We ran r2SCAN on triclinic Sr6Ta2O11 (P1, No. 1) (remark: signs depend on the cell's orientation) and found that its ions' part of the Pockels coefficient (r22) is -0.53 pm/V, its ions' part of the Pockels coefficient (r21) is -0.39 pm/V, its ions' part of the Pockels coefficient (r62) is -0.31 pm/V, its ions' part of the Pockels coefficient (r61) is -0.21 pm/V, its ions' part of the Pockels coefficient (r32) is 0.11 pm/V and its ions' part of the Pockels coefficient (r23) is -0.26 pm/V.